| Crystal | Case | Method | Remark | Result |
|---|---|---|---|---|
| rearranged a-Si3N4 + F + NH system | one impact of a neutral 5 eV O atom, vertical incidence, aimed 0.1 Å from the highest Si, line passing 0.69 Å from an F at z = +0.6 Å and 0.10 Å from an Si at z = −0.8 Å (z up from the top), slab 0 K | RPBE on r²SCAN geometries | not checked against measurements; one trajectory, not a mean; a learned potential made the glass | energy of the relaxed slab containing the O, plus the ejecta at rest, minus that of the untouched slab and the free projectile -2.51 eV |
| hydroxylated α-cristobalite SiO2(101) (single silanols, 4.9 OH/nm²) | band of the Hf-O stretch of OH bonded to Hf (mixed with the motion of the slab's own bonds; Hf-O stretch of O bonded to Hf and Si; 2 modes per cell) at the reacting site after the step O-Hf(C5H5)2Cl* + H2O → O-Hf(C5H5)2(OH)* + HCl (earlier: HfCp2Cl2 binds at O-H and loses Cl as HCl), simulation cell of 1.6 nm² | PBEsol | such values missed their lab check in r2SCAN+rVV10; another conformer than in r2SCAN+rVV10; the product may have lower forms; less sure, as it couples to atoms that were held | harmonic vibrational frequency (intensity-weighted average) 544 1/cm |